First-principles data

magnesium aluminate spinel | r2SCAN | lowest optical phonon frequency at Γ (imaginary shown as negative) 270.2 cm-1 | average κL at 300 K 37.90 W m-1 K-1 | average κL at 300 K (isotopically pure) 38.40 W m-1 K-1; vs measured: thermal conductivity = 15 W/(m K) (ceramic)
GaZnAgS₃ (Cm, monoclinic) | PBEsol | lowest optical phonon frequency at Γ (imaginary shown as negative) 45.87 cm-1
Ta2MoN3 (R32) | r2SCAN | lowest optical phonon frequency at Γ (imaginary shown as negative) 195.9 cm-1
ordered In₀.₈Al₀.₂As (I4̄m2, tetragonal) | LDA | lowest optical phonon frequency at Γ (imaginary shown as negative) 44.42 cm-1
TlKGe₂Br₆ (R3, rhombohedral) | HSE06 | lowest optical phonon frequency at Γ (imaginary shown as negative) 24.29 cm-1
HgCd₂MgSe₄ (I4̄2m, tetragonal), +2.4% biaxial strain in the (001) plane | PET-MAD-S 1.6 (machine-learned potential) | lowest optical phonon frequency at Γ (imaginary shown as negative) 35.99 cm-1
ordered In₀.₈Ga₀.₂Sb (Imm2, orthorhombic) | PBEsol | lowest optical phonon frequency at Γ (imaginary shown as negative) 34.92 cm-1
tetragonal diplatinum silicide | LDA | lowest optical phonon frequency at Γ (imaginary shown as negative) 138.1 cm-1
SnPdScMg (F4̄3m, cubic) | r2SCAN | lowest optical phonon frequency at Γ (imaginary shown as negative) 31.12 cm-1
Cs2BaCd2O4 (C2/m) | MACE-MPA-0+D3(BJ) (machine-learned potential) | lowest optical phonon frequency at Γ (imaginary shown as negative) 44.08 cm-1
ZnRu₂Mo (Fm3̄m, cubic), at 10 GPa | PET-MAD-S 1.6 (machine-learned potential) | lowest optical phonon frequency at Γ (imaginary shown as negative) 179.5 cm-1
zircon (ZrSiO₄) | r2SCAN | lowest optical phonon frequency at Γ (imaginary shown as negative) 139.2 cm-1 | average κL at 300 K 22.19 W m-1 K-1 | phonon thermal conductivity perpendicular to the c-axis at 300 K 21.11 W m-1 K-1 | phonon thermal conductivity along the c-axis at 300 K 24.34 W m-1 K-1 | average κL at 300 K (isotopically pure) 22.63 W m-1 K-1; vs measured: thermal conductivity = 5.1 W/(m K) (zircon, 298 K), thermal conductivity = 0.0401 W/(cm K), or 4.01 W/(m K) (zircon, single crystal, in the basal plane, 318.7 K, natural crystal with some impurity), thermal conductivity = 4.05 W/(m K) (zircon, single crystal, along c, 311 K, natural mineral, high vacuum apparatus)